According to r²SCAN+rVV10, ULaRb2Se4 in P2/m has an effective electron mass at 2° to the a direction of 0.51 m0, a m_e*[010] of 0.56 m0 and an electron effective mass along a direction 2° from the reciprocal axis c* of 1.0 m0. At the r²SCAN level, CuBO2 in I-42d shows an in-plane electron effective mass m*_ab of 0.50 m0 and an electron effective mass along the c axis of 0.63 m0. At the r²SCAN+rVV10 level, C13H7Cl3O2 in P-1 shows an electron effective mass m_e* at 19° to [1−1−1] of 4.9 m0, an electron effective mass m_e* at 18° to [111] of 13 m0 and an electron effective mass m_e* at 18° to [01−1] of 41 m0. According to r²SCAN, Cs2MgSe2O6 in R-3m has an in-plane electron effective mass m*_ab of 2.1 m0 and an electron effective mass along the c axis of 5.4 m0. At the r²SCAN+rVV10 level, TlLiO in Pmmn shows a m_e*[010] of 0.21 m0, an electron effective mass along the c axis of 0.99 m0 and an electron effective mass along a of 1.2 m0. At the r²SCAN+rVV10 level, Sn(CH3)2(SCN)2 in Pmmn shows an electron effective mass along the c axis of 0.81 m0, a m_e*[010] of 1.2 m0 and an electron effective mass along a of 7.8 m0. According to r²SCAN+rVV10, Au2CsPSe4 in I222 has an electron effective mass along the c axis of 0.66 m0, a m_e*[010] of 0.76 m0 and an electron effective mass along a of 1.7 m0. According to r²SCAN+rVV10, Hg3BrF in Imm2 has a m_e*[010] of 0.10 m0, an electron effective mass along the c axis of 0.39 m0 and an electron effective mass along a of 0.45 m0.